First-principles data

When LaSn2 (space group Fd-3m) (on the lattice of LaIn2) is calculated with optB88-vdW, the density of electronic states g(E) within roughly 0.2 eV on either side of the Fermi level is 0.818 states/eV per atom.

When Sc6Ga2N (space group Fm-3m) (+0.5% biaxial strain in the (001) plane) is calculated with AM05, the density of electronic states g(E) within roughly 0.2 eV on either side of the Fermi level is 0.875 states/eV per atom.

When Pt2Pd3 (space group I4/mmm) (+1.5% biaxial strain in the (110) plane) is calculated with DFT-HSE06, the density of electronic states g(E) within roughly 0.2 eV on either side of the Fermi level is 1.298 states/eV per atom, the total energy per atom referenced to zero strain is 1.616 meV per atom and the mean in-plane stress (negative in compression) is 0.521 GPa.

When MgNi (space group P4/mmm) is calculated with DFT-PBEsol, the density of electronic states g(E) within roughly 0.2 eV on either side of the Fermi level is 0.521 states/eV per atom, the elastic tensor component C11 is 98.39 GPa, the elastic tensor component C12 is 110.8 GPa, the elastic tensor component C13 is 86.10 GPa, the elastic tensor component C33 is 127.2 GPa and the elastic tensor component C44 is 74.25 GPa.

We ran DFT-PBEsol on MoAlGe (space group P3_212) and found that its density of electronic states g(E) within roughly 0.2 eV on either side of the Fermi level is 0.595 states/eV per atom.

We ran DFT-HSE06 on Hf2NbRu2Cu (space group P4mm) and found that its density of electronic states g(E) within roughly 0.2 eV on either side of the Fermi level is 0.176 states/eV per atom.

We ran DFT-HSE06 on TaWAu8 (space group Cmmm) and found that its density of electronic states g(E) within roughly 0.2 eV on either side of the Fermi level is 0.347 states/eV per atom.

When CoAlGe (space group P4/nmm) (+2% biaxial strain in the (110) plane) is calculated with r2SCAN+rVV10, the density of electronic states g(E) within roughly 0.2 eV on either side of the Fermi level is 0.344 states/eV per atom, the spin polarisation near the Fermi level is 21.48 %, the largest on-site spin moment is 0.664 Bohr magnetons, the total energy per atom referenced to zero strain is 10.09 meV per atom and the mean in-plane stress (negative in compression) is 5.571 GPa.

When molybdenum mononitride (space group P6_3/mmc) (-2.4% biaxial strain in the (11-20) plane) is calculated with DFT-HSE06, the density of electronic states g(E) within roughly 0.2 eV on either side of the Fermi level is 0.287 states/eV per atom, the total energy per atom referenced to zero strain is 31.32 meV per atom and the mean in-plane stress (negative in compression) is -21.48 GPa.

When Ga3NSb2 (space group I-4m2) is calculated with DFT-PBEsol, the density of electronic states g(E) within roughly 0.2 eV on either side of the Fermi level is 0.328 states/eV per atom.

We ran DFT-HSE06 on Ag2CuIn (space group I4/mmm) (on the lattice of Pd2CuIn) and found that its density of electronic states g(E) within roughly 0.2 eV on either side of the Fermi level is 0.210 states/eV per atom and its avg. Fermi velocity vF is 16.15 10⁵ m/s.

We ran DFT-HSE06 on Sr3BiO (space group Pm-3m) and found that its density of electronic states g(E) within roughly 0.2 eV on either side of the Fermi level is 0.453 states/eV per atom.